{"compound": "orthorhombic FeCoPtAu₅", "space_group": "No. 25", "method": "hybrid DFT (HSE06)", "enthalpy of formation [eV atom⁻¹]": -0.06}
{"compound": "rhombohedral YRu₂NiGa₄", "space_group": "No. 166", "method": "DFT-PBEsol", "enthalpy of formation [eV atom⁻¹]": -0.45}
{"compound": "tetragonal Hg₂Cd₂S₃Te", "space_group": "No. 99", "method": "hybrid DFT (HSE06)", "remark": "doubtful: it includes the strain energy of another functional's geometry", "enthalpy of formation [eV atom⁻¹]": -0.28}
{"compound": "triclinic NbCrPt₁₄", "space_group": "No. 2", "method": "vdW-DF-C09", "remark": "doubtful: it includes the strain energy of another functional's geometry", "enthalpy of formation [eV atom⁻¹]": -0.25}
{"compound": "triclinic Hf₂Ti₇C₆", "space_group": "No. 1", "method": "PET-OMAD-S (machine-learned potential)", "enthalpy of formation [eV atom⁻¹]": -0.80}
{"compound": "Mo4Co3Ni3", "space_group": "P3m1", "method": "DFT-PBEsol", "enthalpy of formation [eV atom⁻¹]": 0.23}
{"compound": "PbCrS2", "space_group": "P4/nmm", "method": "DFT-PBEsol", "enthalpy of formation [eV atom⁻¹]": -0.40}
{"compound": "monoclinic HfZr₃S₃Se₅", "space_group": "No. 8", "method": "r2SCAN+D3(BJ)", "enthalpy of formation [eV atom⁻¹]": -1.68}
{"compound": "monoclinic Nb₂V₂C₃", "space_group": "No. 12", "method": "SCAN+rVV10", "remark": "doubtful: it includes the strain energy of another functional's geometry", "enthalpy of formation [eV atom⁻¹]": -0.67}
{"compound": "HfZr2TiN4", "space_group": "Fmmm", "method": "DFT-PBEsol", "enthalpy of formation [eV atom⁻¹]": -1.89}
{"compound": "trigonal HgZnTe₂", "space_group": "No. 156", "method": "PET-OMat-S (machine-learned potential)", "enthalpy of formation [eV atom⁻¹]": -0.29}
{"compound": "monoclinic InFeGaF₆", "space_group": "No. 5", "method": "rMS-RPBEl", "remark": "doubtful: it includes the strain energy of another functional's geometry", "enthalpy of formation [eV atom⁻¹]": -2.05}
{"compound": "monoclinic K₄ThSe₄", "space_group": "No. 12", "method": "DFT (r2SCAN)", "enthalpy of formation [eV atom⁻¹]": -1.62}
{"compound": "rhombohedral Ti₃NbCo₄", "space_group": "No. 166", "method": "PET-OMat-S (machine-learned potential)", "enthalpy of formation [eV atom⁻¹]": -0.30}
{"compound": "CO2", "space_group": "P42/mnm", "method": "PBEsol+D3", "enthalpy of formation [eV atom⁻¹]": -1.20}
{"compound": "trigonal TaMoSSe₃", "space_group": "No. 156", "method": "BEEF-vdW", "remark": "doubtful: it includes the strain energy of another functional's geometry", "enthalpy of formation [eV atom⁻¹]": -0.63}
{"compound": "K3SbBr6", "space_group": "Fm-3m", "method": "WC", "enthalpy of formation [eV atom⁻¹]": -1.54}
{"compound": "orthorhombic Zn₂PN₃", "space_group": "No. 64", "method": "PET-OMAD-S (machine-learned potential)", "enthalpy of formation [eV atom⁻¹]": -0.12}
{"compound": "monoclinic Nb₂TaC₂", "space_group": "No. 15", "method": "hybrid DFT (HSE06)", "enthalpy of formation [eV atom⁻¹]": -0.72}
{"compound": "trigonal GaB₂NSb₂", "space_group": "No. 156", "method": "DFT (LDA)", "enthalpy of formation [eV atom⁻¹]": 0.10}
{"compound": "FeIr4Si2", "space_group": "R-3m", "method": "DFT-PBEsol", "enthalpy of formation [eV atom⁻¹]": -0.42}
{"compound": "cubic FeIr₂Ge", "space_group": "No. 225", "method": "RPA@PBEsol", "remark": "doubtful: it includes the strain energy of another functional's geometry", "enthalpy of formation [eV atom⁻¹]": -0.09}
{"compound": "trigonal Ni₇Cu₂", "space_group": "No. 162", "method": "PET-OMat-S (machine-learned potential)", "enthalpy of formation [eV atom⁻¹]": 0.02}
{"compound": "tetragonal Fe₆Cu₃PdNi₂", "space_group": "No. 123", "method": "SCAN+rVV10", "remark": "doubtful: it includes the strain energy of another functional's geometry", "enthalpy of formation [eV atom⁻¹]": -0.02}
{"compound": "tetragonal vanadyl phosphate", "space_group": "No. 129", "method": "rev-vdW-DF2", "enthalpy of formation [eV atom⁻¹]": -2.38, "experiment": "VPO5 (phase not stated): formation enthalpy = -1658.5 kJ/mol, or -2.4556 eV/atom (298 K)"}
{"compound": "monoclinic IrPTe", "space_group": "No. 14", "method": "DFT-PBEsol", "enthalpy of formation [eV atom⁻¹]": -0.55}
{"compound": "monoclinic InAl₅N₅Sb", "space_group": "No. 8", "method": "AM05", "remark": "doubtful: it includes the strain energy of another functional's geometry", "enthalpy of formation [eV atom⁻¹]": -0.71}
{"compound": "rhombohedral Ni₅CuSb₂", "space_group": "No. 166", "method": "hybrid DFT (HSE06)", "remark": "doubtful: it includes the strain energy of another functional's geometry", "enthalpy of formation [eV atom⁻¹]": -0.18}
{"compound": "beta-B2O3", "space_group": "Cmc21", "method": "PBEsol+D3(BJ)", "enthalpy of formation [eV atom⁻¹]": -2.48, "experiment": "B2O3 (phase not stated): formation enthalpy = -1272.8 kJ/mol, or -2.6383 eV/atom (298 K)"}
{"compound": "tetragonal ZrCo₂SiGe", "space_group": "No. 107", "method": "PET-OMat-S (machine-learned potential)", "enthalpy of formation [eV atom⁻¹]": -0.64}
{"compound": "monoclinic BaPt₂BiSb", "space_group": "No. 11", "method": "PET-OMat-S (machine-learned potential)", "enthalpy of formation [eV atom⁻¹]": -0.72}
{"compound": "CoTiCl6", "space_group": "R-3", "method": "DFT (r2SCAN)", "enthalpy of formation [eV atom⁻¹]": -1.44}